## Bi6InCa2 (C2/m, No. 12)
r2SCAN+rVV10 results
interband ε2 (3 eV): 12
interband ε2 (5 eV): 5.5

## Mg2Y6C (C2/m, No. 12)
r2SCAN meta-GGA results
interband ε2 (3 eV): 11
interband ε2 (5 eV): 3.8

## Y8C3OSe3 (R-3m, No. 166)
r2SCAN meta-GGA results
interband ε2 (0.5 eV): 28
interband ε2 (0.75 eV): 14
interband ε2 (1 eV): 4.7
interband ε2 (1.25 eV): 4.4
interband ε2 (1.5 eV): 2.9
interband ε2 (2 eV): 6.8

## GaYCa2O (P4/mmm, No. 123)
r2SCAN meta-GGA results
interband ε2 (0.5 eV): 23
interband ε2 (0.75 eV): 16
interband ε2 (1 eV): 15
interband ε2 (1.25 eV): 14
interband ε2 (1.5 eV): 15
interband ε2 (2 eV): 16

## CrLaAs2 (R-3m, No. 166)
r2SCAN meta-GGA results
interband ε2 (0.5 eV): 0.77
interband ε2 (0.75 eV): 8.6
interband ε2 (1 eV): 20
interband ε2 (1.25 eV): 19
interband ε2 (1.5 eV): 20
interband ε2 (2 eV): 17

## Sc6O5 (C2/m, No. 12)
r2SCAN meta-GGA results
interband ε2 (0.5 eV): 75
interband ε2 (0.75 eV): 55
interband ε2 (1 eV): 52
interband ε2 (1.25 eV): 36
interband ε2 (1.5 eV): 20
interband ε2 (2 eV): 7.4

## Al3NiLa (Pnma, No. 62)
r2SCAN meta-GGA results
interband ε2 (0.5 eV): 66
interband ε2 (0.75 eV): 38
interband ε2 (1 eV): 30
interband ε2 (1.25 eV): 24
interband ε2 (1.5 eV): 27
interband ε2 (2 eV): 22

## Ti2MoAl3 (Cmmm)
r2SCAN meta-GGA results
interband ε2 (3 eV): 16
interband ε2 (5 eV): 8.8

## Al2ZnCu9 (P4/mmm, No. 123)
r2SCAN meta-GGA results
interband ε2 (3 eV): 11
interband ε2 (5 eV): 6.4

## NiSc3C4 (Immm, No. 71)
r2SCAN meta-GGA results
interband ε2 (0.5 eV): 22
interband ε2 (0.75 eV): 20
interband ε2 (1 eV): 27
interband ε2 (1.25 eV): 36
interband ε2 (1.5 eV): 20
interband ε2 (2 eV): 11

## Ba2MgAu4Sb3 (P-4m2)
r2SCAN+rVV10 results
interband ε2 (0.5 eV): 30
interband ε2 (0.75 eV): 30
interband ε2 (1 eV): 22
interband ε2 (1.25 eV): 15
interband ε2 (1.5 eV): 14
interband ε2 (2 eV): 20

## La3RhC4 (C2/m)
r2SCAN meta-GGA results
interband ε2 (3 eV): 8.4
interband ε2 (5 eV): 6.4

## Au (gold)
r2SCAN meta-GGA results
interband ε2 (3 eV): 7.8
interband ε2 (5 eV): 4.3

## SnPd5Li2 (I4/mmm, No. 139)
r2SCAN meta-GGA results
interband ε2 (3 eV): 11
interband ε2 (5 eV): 5.5

## Sn4Ni2Ca3 (C2/m, No. 12)
r2SCAN meta-GGA results
interband ε2 (0.5 eV): 34
interband ε2 (0.75 eV): 26
interband ε2 (1 eV): 21
interband ε2 (1.25 eV): 19
interband ε2 (1.5 eV): 18
interband ε2 (2 eV): 17

## Ce6Mg23Sb (Fm-3m)
r2SCAN meta-GGA results
interband ε2 (0.5 eV): 93
interband ε2 (0.75 eV): 73
interband ε2 (1 eV): 47
interband ε2 (1.25 eV): 35
interband ε2 (1.5 eV): 24
interband ε2 (2 eV): 18

## RuFe4Nb (F-43m, No. 216)
r2SCAN meta-GGA results
interband ε2 (3 eV): 18
interband ε2 (5 eV): 9.8

## Y5Si2Bi2 (Cmce, No. 64)
r2SCAN+rVV10 results
interband ε2 (3 eV): 10
interband ε2 (5 eV): 9.7

## AuAgLa2 (Pmn2_1, No. 31)
r2SCAN meta-GGA results
interband ε2 (0.5 eV): 76
interband ε2 (0.75 eV): 54
interband ε2 (1 eV): 42
interband ε2 (1.25 eV): 34
interband ε2 (1.5 eV): 23
interband ε2 (2 eV): 13

## Sn3Zr2 (C2/m, No. 12)
r2SCAN meta-GGA results
interband ε2 (3 eV): 22
interband ε2 (5 eV): 10

## FeNi (P-6m2)
r2SCAN meta-GGA results
interband ε2 (3 eV): 17
interband ε2 (5 eV): 6.2

## SrPdSn2Si (I4mm)
r2SCAN meta-GGA results
interband ε2 (0.5 eV): 68
interband ε2 (0.75 eV): 47
interband ε2 (1 eV): 37
interband ε2 (1.25 eV): 16
interband ε2 (1.5 eV): 12
interband ε2 (2 eV): 20

## PdCoV2 (P4/mmm, No. 123)
r2SCAN meta-GGA results
interband ε2 (0.5 eV): 58
interband ε2 (0.75 eV): 52
interband ε2 (1 eV): 45
interband ε2 (1.25 eV): 38
interband ε2 (1.5 eV): 41
interband ε2 (2 eV): 31

## MnP-type PdGe (Pnma)
r2SCAN meta-GGA results
interband ε2 (3 eV): 15
interband ε2 (5 eV): 9.2

## La6As2PS3 (C2/m, No. 12)
r2SCAN+rVV10 results
interband ε2 (0.5 eV): 4.5
interband ε2 (0.75 eV): 1.2
interband ε2 (1 eV): 0.51
interband ε2 (1.25 eV): 0.31
interband ε2 (1.5 eV): 0.27
interband ε2 (2 eV): 1.0

## YMg2Au4Al (R-3m)
r2SCAN meta-GGA results
interband ε2 (3 eV): 9.6
interband ε2 (5 eV): 5.1

## RuNiMnSi (F-43m, No. 216)
r2SCAN meta-GGA results
interband ε2 (0.5 eV): 28
interband ε2 (0.75 eV): 15
interband ε2 (1 eV): 9.5
interband ε2 (1.25 eV): 10
interband ε2 (1.5 eV): 16
interband ε2 (2 eV): 21

## LaCoPdAs2 (P4/nmm)
r2SCAN meta-GGA results
interband ε2 (3 eV): 12
interband ε2 (5 eV): 9.3

## CuPdMgSi (F-43m, No. 216)
r2SCAN meta-GGA results
interband ε2 (0.5 eV): 32
interband ε2 (0.75 eV): 5.8
interband ε2 (1 eV): 1.6
interband ε2 (1.25 eV): 0.77
interband ε2 (1.5 eV): 0.69
interband ε2 (2 eV): 8.1

## Mo5N6 (P63/mcm)
r2SCAN meta-GGA results
interband ε2 (3 eV): 13
interband ε2 (5 eV): 15

## Zn3Ag2Ba (C2/m, No. 12)
r2SCAN meta-GGA results
interband ε2 (0.5 eV): 92
interband ε2 (0.75 eV): 63
interband ε2 (1 eV): 42
interband ε2 (1.25 eV): 29
interband ε2 (1.5 eV): 22
interband ε2 (2 eV): 13

## Al2ZnSc3 (P4/mmm, No. 123)
r2SCAN meta-GGA results
interband ε2 (3 eV): 13
interband ε2 (5 eV): 6.4